First-principles data

| formula | space group | system | method | remark | result |
|---|---|---|---|---|---|
| BaAu5 | P6/mmm | - | r2SCAN meta-GGA | - | DOS within ~0.4 eV of EF 0.381 states/eV per atom |
| La2GaAl2As | Imm2 | - | PW91 | - | DOS within ~0.4 eV of EF 0.347 states/eV per atom |
| SnTe2 | I41/amd | - | DFT (PBEsol) | - | DOS within ~0.4 eV of EF 0.628 states/eV per atom |
| FePt2Ni5 | P4/mmm | - | LAK | - | DOS within ~0.4 eV of EF 0.778 states/eV per atom; spin polarization ratio near the Fermi energy -67.17 %; largest local magnetic moment (spin contribution) 3.317 μB |
| Mo6GaSb | Pm-3 | neutral Mo_Ga center, 32-atom supercell | DFT (PBEsol) | - | DOS within ~0.4 eV of EF 0.624 states/eV per atom |
| HfZrW3Ti3Si8 | Pmm2 | - | WC | - | DOS within ~0.4 eV of EF 0.548 states/eV per atom |
| ZrTiSi4 | F222 | Nb substituting for Zr, 1 in 6 | DFT (PBEsol) | - | DOS within ~0.4 eV of EF 0.339 states/eV per atom |
| WMoN2 | P3m1 | neutral V_W center (site 1 of 2), 32-atom supercell | DFT-LDA | - | DOS within ~0.4 eV of EF 0.373 states/eV per atom |
| In2Ga4P3Sb3 | Pmm2 | Zn_Ga center (next to 4 Sb), 1-in-8 replacement | WC | - | DOS within ~0.4 eV of EF 0.109 states/eV per atom |
| Hf2CN | P4/mmm | - | PW91 | - | DOS within ~0.4 eV of EF 0.219 states/eV per atom |
| NbW2O8 | Amm2 | - | DFT (PBEsol) | - | DOS within ~0.4 eV of EF 0.170 states/eV per atom |
| WMoCSi | P3m1 | - | r2SCAN meta-GGA | - | DOS within ~0.4 eV of EF 0.409 states/eV per atom |
| NbSnS4 | P3m1 | Fe_Nb center, 1-in-4 replacement | rev-vdW-DF2 | doubtful | DOS within ~0.4 eV of EF 0.227 states/eV per atom |
| Ge2SbGaTe5 | P3m1 | P_Te center (next to 3 Ge and 3 Sb), P doping level: 20% | r2SCAN meta-GGA | - | DOS within ~0.4 eV of EF 0.346 states/eV per atom |
| PdPt3Ge2Si2 | Pm | - | DFT (PBE) | - | DOS within ~0.4 eV of EF 0.272 states/eV per atom; mixing energy relative to Pt2GeSi and Pd2GeSi in the Pmc21 structure -4.121 meV per atom |
| Cd2SSe | P4/mmm | neutral S_Se center, 32-atom supercell | DFT (PBEsol) | doubtful | DOS within ~0.4 eV of EF 0.113 states/eV per atom |
| CoNiSi4 | R-3m | - | DFT-LDA | - | DOS within ~0.4 eV of EF 0.191 states/eV per atom |
| ReW2MoTe8 | Pm | - | DFT-LDA | - | DOS within ~0.4 eV of EF 0.402 states/eV per atom |
| FeCuIr4Se8 | F-43m | neutral V_Se center (next to 1 Fe and 3 Ir), 28-atom supercell | DFT (PBE) | not the ground state | DOS within ~0.4 eV of EF 0.500 states/eV per atom; spin polarization ratio near the Fermi energy -21.22 %; net spin magnetization integrated over the cell 7.614 μB; largest local magnetic moment (spin contribution) 3.014 μB |
| TiMoS4 | P-6m2 | I substituting for S (next to 3 Mo), 1 in 16 | r²SCAN+rVV10 | doubtful | DOS within ~0.4 eV of EF 0.225 states/eV per atom |
| Sc3BIn | R-3m | C_B center, 1-in-7 replacement | DFT-LDA | doubtful | DOS within ~0.4 eV of EF 0.781 states/eV per atom |
| La2Hf3CN4 | R-3m | O_N center (site 2 of 2), O doping level: 8.33% | DFT (PBEsol) | - | DOS within ~0.4 eV of EF 0.244 states/eV per atom |
| Pt3SSe5 | P3m1 | P_S center, 1-in-4 replacement | GFN1-xTB (tight binding) | - | DOS within ~0.4 eV of EF 0.327 states/eV per atom |
| ZrNb3Si2C6 | P3m1 | N substituting for C (site 5 of 6), 4.17% N | DFT (PBE) | - | DOS within ~0.4 eV of EF 0.300 states/eV per atom |
| A15 Ti3Au | - | Hf_Ti center, Hf doping level: 8.33% | DFT (PBEsol) | - | DOS within ~0.4 eV of EF 1.066 states/eV per atom |
| CaZrPt6B | P4mm | - | DFT (PBEsol) | - | DOS within ~0.4 eV of EF 0.320 states/eV per atom |
| rock-salt SiC | Fm-3m | - | DFT (PBEsol) | doubtful | DOS within ~0.4 eV of EF 0.119 states/eV per atom |
| Cu3Sn | P63/mmc | - | DFT (PBE) | - | DOS within ~0.4 eV of EF 0.268 states/eV per atom |
| Hf4TaS6Te4 | P-3m1 | I substituting for Te (site 2 of 2), 1 in 16 | r²SCAN+rVV10 | - | DOS within ~0.4 eV of EF 0.339 states/eV per atom |
| YCuAs2 | P4/nmm | Ga substituting for As (4-fold site), 1 in 16 | DFT (PBE) | - | DOS within ~0.4 eV of EF 0.281 states/eV per atom |
| Ti2CN | R-3m | - | DFT (PBEsol) | - | DOS within ~0.4 eV of EF 0.307 states/eV per atom |
| ReCrO6 | - | two-dimensional structure | RPBE | - | DOS within ~0.4 eV of EF 0.220 states/eV per atom; spin polarization ratio near the Fermi energy 15.49 %; largest local magnetic moment (spin contribution) 0.255 μB |